Simulation summary

Compound  System  Functional  Remark  ¹⁷O quadrupolar coupling constant C_Q [MHz]
InGaZnO4 with an amorphous structure  O atom (bonded to 2 In, 1 Ga and 1 Zn; 2.50 Å from the defect) at an O vacancy holding two H (charge 0; as two H on metals; the missing O was bonded to 2 In, 1 Ga and 1 Zn; nearest metals Ga at 2.1 Å, In at 2.2 Å, Zn at 2.3 Å, In at 2.5 Å and Zn at 3.2 Å)  LAK on r2SCAN geometries  such values missed their lab check; a learned potential made the glass  -0.83